Cl:Si₀.₅Ge₀.₅(100)-(2×1) with both atoms of every dimer singly Cl-terminated, surface Cl atom (bonded to Si, and to Hf of the adsorbate; 0.9 Å below the adsorbate-free surface's top heavy atom) beside intact adsorbed Hf(NMe2)4, adsorbate coverage of 0.82 per nm² | r²SCAN+rVV10 (remark: one random arrangement of the alloy; at best metastable, as a reacted form is lower) | bond length Cl-Si 2.35 Å | bond length Cl-Hf (to the adsorbate) 2.77 Å